First-principles data

We ran DFT (r2SCAN) on BaMgAg2 [R3m] and found that its ⟨V_Bader⟩(Ba) is 34.0 Å³, its ⟨V_Bader⟩(Mg) is 14.7 Å³ and its ⟨V_Bader⟩(Ag) is 33.9 Å³.
When Y2CuAuO4 [P-6m2, No. 187] is calculated with DFT (r2SCAN), the ⟨V_Bader⟩(Y) is 12.7 Å³, the ⟨V_Bader⟩(Cu) is 19.4 Å³, the ⟨V_Bader⟩(Au) is 25.7 Å³ and the ⟨V_Bader⟩(O) is 14.2 Å³.
We ran DFT (r2SCAN) on MgAg9Al2 [P4/mmm] and found that its ⟨V_Bader⟩(Mg) is 6.2 Å³, its ⟨V_Bader⟩(Ag) is 19.2 Å³ and its ⟨V_Bader⟩(Al) is 12.1 Å³.
When RbAcMgSe3 [P2_1/m, No. 11] is calculated with r²SCAN+rVV10, the ⟨V_Bader⟩(Rb) is 29.6 Å³, the ⟨V_Bader⟩(Mg) is 6.6 Å³, the ⟨V_Bader⟩(Ac) is 26.3 Å³ and the ⟨V_Bader⟩(Se) is 45.4 Å³.
We ran DFT (r2SCAN) on Sr2IO6 [P4/mnc, No. 128] and found that its ⟨V_Bader⟩(Sr) is 17.1 Å³, its ⟨V_Bader⟩(I) is 8.1 Å³ and its ⟨V_Bader⟩(O) is 15.2 Å³.
When Am3SbO7 [P-1, No. 2] is calculated with DFT (r2SCAN), the ⟨V_Bader⟩(Am) is 17.7 Å³, the ⟨V_Bader⟩(Sb) is 9.4 Å³ and the ⟨V_Bader⟩(O) is 13.5 Å³.
We ran r²SCAN+rVV10 on C14H12MnN2O6 [P2_1/c, No. 14] and found that its ⟨V_Bader⟩(N) is 15.8 Å³, its ⟨V_Bader⟩(H) is 5.4 Å³, its ⟨V_Bader⟩(Mn) is 9.7 Å³, its ⟨V_Bader⟩(C) is 10.0 Å³ and its ⟨V_Bader⟩(O) is 15.7 Å³.
When Pt3Zn [Cmmm] is calculated with DFT (r2SCAN), the ⟨V_Bader⟩(Pt) is 16.3 Å³ and the ⟨V_Bader⟩(Zn) is 10.2 Å³.